| compound | symmetry | system | method | calculated band gap [eV] |
|---|---|---|---|---|
| barium indium bismuth oxide (Ba₂InBiO₆) | P4/mmm | P4/mmm order with 67% unlike pairs | PBEsol | 0.00 |